Computed values

PdTeO3 in P2_1/m, monoclinic by rVV10 => average volume per atom 15.7 Å³ per atom